DFT results

According to r²SCAN, orthorhombic Ag5 As1 [Cmmm] has a L* of 84, a CIELAB red-green coordinate a* of -2, a CIE b* of 8 and a CIELAB chroma C* of 8.
At the r²SCAN level, MgTiAg2 [Fm-3m] shows a L* of 78, a CIELAB red-green coordinate a* of -1, a CIE b* of 8 and a CIELAB chroma C* of 8.
According to r²SCAN, orthorhombic Co1 Ga4 Y1 [Cmcm] has a L* of 80, a CIELAB red-green coordinate a* of -1, a CIE b* of 0.00 and a CIELAB chroma C* of 1.
According to r²SCAN, tetragonal Au5 Mg1 Zr4 [P4/mmm] has a L* of 76, a CIELAB red-green coordinate a* of 3, a CIE b* of 7 and a CIELAB chroma C* of 8.
According to r²SCAN+rVV10, AgSn2SbSe4 [P2/m] has a L* of 81, a CIELAB red-green coordinate a* of 1, a CIE b* of 3 and a CIELAB chroma C* of 4.
At the r²SCAN level, V6WMo5 [Immm] shows a L* of 81, a CIELAB red-green coordinate a* of -2, a CIE b* of 2 and a CIELAB chroma C* of 3.
According to r²SCAN, trigonal As2 Bi2 Ca3 Pd4 [P-3m1] has a L* of 79, a CIELAB red-green coordinate a* of -3, a CIE b* of 12 and a CIELAB chroma C* of 13.
At the r²SCAN+rVV10 level, hexagonal La2 Ni1 Sb2 [P6₃/mmc] shows a L* of 69, a CIELAB red-green coordinate a* of 6, a CIE b* of 2 and a CIELAB chroma C* of 6.
According to r²SCAN, tetragonal Ag1 Au1 Cu1 Mg1 [P4/nmm] has a L* of 92, a CIELAB red-green coordinate a* of -4, a CIE b* of 28 and a CIELAB chroma C* of 28.
According to r²SCAN, orthorhombic Pd5 Si4 Sr2 [Cmce] has a L* of 74, a CIELAB red-green coordinate a* of -1, a CIE b* of 10 and a CIELAB chroma C* of 10.
At the r²SCAN level, orthorhombic Ca2 Pt4 Zn3 [Cmce] shows a L* of 80, a CIELAB red-green coordinate a* of 0.00, a CIE b* of 3 and a CIELAB chroma C* of 3.
At the r²SCAN level, tetragonal B2 C1 Ni2 Yb1 [I4/mmm] shows a L* of 78, a CIELAB red-green coordinate a* of 3, a CIE b* of 1 and a CIELAB chroma C* of 4.
According to r²SCAN, orthorhombic Au2 Cu3 Zn6 [Imm2] has a L* of 85, a CIELAB red-green coordinate a* of -1, a CIE b* of 10 and a CIELAB chroma C* of 10.
According to r²SCAN, monoclinic Cu3 S2 Te1 [C2/m] has a L* of 68, a CIELAB red-green coordinate a* of -3, a CIE b* of 13 and a CIELAB chroma C* of 13.
At the r²SCAN level, hexagonal Co1 In1 La3 [P6₃/mmc] shows a L* of 78, a CIELAB red-green coordinate a* of 3, a CIE b* of -2 and a CIELAB chroma C* of 4.
At the r²SCAN level, tetragonal In2 La1 Mg1 [P4/mmm] shows a L* of 87, a CIELAB red-green coordinate a* of -2, a CIE b* of 5 and a CIELAB chroma C* of 5.